Simulation summary

oxygen on Nb(110), after 3 L of O2 at 350 K by kinetic Monte Carlo on the mean of r2SCAN and BEEF-vdW => surface coverage of O atoms 0.31 ML
O on Pt(111) exposed to 3 L O₂ at 400 K by kinetic Monte Carlo on the mean of r2SCAN and BEEF-vdW (remark: a saddle wasn't confirmed) => surface coverage of O atoms 0.00 ML